Computed values

Formula, Symmetry, System, Theory, Result
monoclinic HgGa4Sb4Te, Cm, -, r²SCAN+rVV10, density ρ 6.14 g/cc; formation energy with respect to competing phases 15 meV atom⁻¹; cohesive energy E_c 2.85 eV per atom
orthorhombic pentamagnesium digallide, Ibam, -, r2SCAN, density ρ 3.09 g/cc; formation energy with respect to competing phases -11 meV atom⁻¹; cohesive energy E_c 2.18 eV per atom; DOS at the Fermi level 0.34 per eV per atom
triclinic Zn15CrHf16O48, P1, -, r2SCAN, density ρ 8.22 g/cc; formation energy with respect to competing phases 84 meV atom⁻¹; cohesive energy E_c 6.17 eV per atom
tetragonal Ti7V16WO32, I-42m, -, r²SCAN+U, density ρ 4.92 g/cc; formation energy with respect to competing phases 58 meV atom⁻¹
hexagonal Hf6NiBi2, P-62m, -, r2SCAN, density ρ 13.39 g/cc; formation energy with respect to competing phases -56 meV atom⁻¹; cohesive energy E_c 5.57 eV per atom; DOS at the Fermi level 0.56 per eV per atom
tetragonal WZnAl2, I4/mmm, -, r2SCAN, density ρ 8.63 g/cc; formation energy with respect to competing phases -17 meV atom⁻¹; cohesive energy E_c 4.31 eV per atom; DOS at the Fermi level 0.07 per eV per atom
monoclinic Cu2MgSiSeS3, Cm, -, r²SCAN+rVV10, density ρ 3.84 g/cc; formation energy with respect to competing phases 20 meV atom⁻¹; cohesive energy E_c 4.14 eV per atom
monoclinic Mg8Zr16N23S, Pm, nonmagnetic calculation, r2SCAN, density ρ 5.89 g/cc; cohesive energy E_c 6.25 eV per atom; DOS at the Fermi level 0.189 per eV per atom
monoclinic FeSi17N24, Pm, -, PBE0, density ρ 3.28 g/cc; formation energy with respect to competing phases 64 meV atom⁻¹
tetragonal FePd6Au, P4/mmm, -, r2SCAN, density ρ 12.36 g/cc; formation energy with respect to competing phases 4 meV atom⁻¹; cohesive energy E_c 4.21 eV per atom; DOS at the Fermi level 0.77 per eV per atom
Lu4Pb2C, I4/mmm, -, r2SCAN, density ρ 10.97 g/cc; formation energy with respect to competing phases -57 meV atom⁻¹; cohesive energy E_c 5.08 eV per atom; DOS at the Fermi level 0.06 per eV per atom
trigonal Gd3N2S, P-3m1, -, r2SCAN, density ρ 8.47 g/cc; formation energy with respect to competing phases -6 meV atom⁻¹; cohesive energy E_c 6.05 eV per atom; DOS at the Fermi level 0.19 per eV per atom